Calculated properties

(3 1 0)-oriented spinel CaY2S4 surface / r²SCAN / E_surf 0.75 J m⁻²
cubic N8 Th1 Y7 in Fm-3m, #225 / r²SCAN / surface energy of the most stable facet and termination 1.02 J m⁻² / WF of the most easily formed facet in its most stable termination 1.60 eV
ScTaO4 in I41md / HSE06 / calculated band gap 4.84 eV
monoclinic Al2 Li2 S3 Se1 in C2, #5 / HSE06 / calculated band gap 4.36 eV
monoclinic C6 Cl6 Na1 Sc7 Ta2 in C2/m, #12 / r²SCAN / formation energy per atom -1.53 eV per atom
Cu2AuO4 in C2/c, (13-1) surface / r2SCAN+U+rVV10 / E_surf 1.43 J m⁻²
monoclinic Li1 Mn3 Nb8 O16 in P2, #3 / r²SCAN / V/N 11.6 A^3/atom
monoclinic Rb1 Te8 Y3 in P21/c, #14 / HSE06 / calculated band gap 0.69 eV
hexagonal HfMo2O8 (hafnium molybdate) in P63/m, #176 / a learned potential, on slabs that it relaxed and DFT didn't / weighted surface energy ⟨γ⟩ from the Wulff construction (slabs optimised with an ML potential, not with DFT) 0.49 J m⁻² / surface area share of the dominant form in the equilibrium morphology (slabs relaxed by ML potential, not DFT) 69 % / equilibrium crystal shape (ECS) flatness (slabs relaxed by ML potential, not DFT) 1 / elongation of the equilibrium crystal shape from slabs relaxed with a machine-learned potential rather than DFT 1.83 / Wulff shape sphericity (MLIP-relaxed slabs, no DFT relaxation) 0.88
(1 1 0)-oriented chalcopyrite zinc silicon phosphide surface / the study of adsorption in HSE06+D4 (starting from r2SCAN's structures) / HSE06-D4 adsorption energy of CO -0.46 eV
monoclinic B1 K2 Rb1 S5 Sn1 in Cm, #8 / r2SCAN+rVV10 / magnetic moment 0.00 μ_B/atom
(2 1 1)-oriented Cu3Au-type Pt3Pb surface / r²SCAN / E_vac − E_F 4.54 eV
tetragonal Ge1 Si4 in I41/a, #88 / r²SCAN / formation energy per atom 0.00 eV per atom
BaZrN2 in P4/nmm / r2SCAN+rVV10 / magnetic moment 0.00 μ_B/atom
NaLiGa2Te4 in I-4 / r2SCAN+rVV10 / formation energy per atom -0.68 eV per atom
triclinic O47 S1 Sn16 Zn16 in P1, #1 / r2SCANh / V/N 11.3 A^3/atom